Task: estimate the HSE06 result for Au2YAs2 [P-3m1, #164].
Answer: lowest optical phonon at the zone centre (negative if imaginary) 48.05 cm⁻¹

Q: What does PBEsol give for SrBaNa2Sb2 [P-4m2, #115]?
A: The lowest optical phonon at the zone centre (negative if imaginary) is 53.33 cm⁻¹, the mean electronic relative permittivity is 6.958 and the long-wavelength refractive index (mean over directions) is 2.638.

Q: What does PBEsol give for alpha-AuTi (uniaxial strain ∥ [001]: +1.6%)?
A: The lowest optical phonon at the zone centre (negative if imaginary) is 103.1 cm⁻¹.

Q: What does PET-OMat-S (machine-learned potential) give for Ga2Al2AsBi3 [P3m1, #156] (at the lattice parameters of Ga2Al2AsSb3)?
A: The lowest optical phonon at the zone centre (negative if imaginary) is 21.13 cm⁻¹.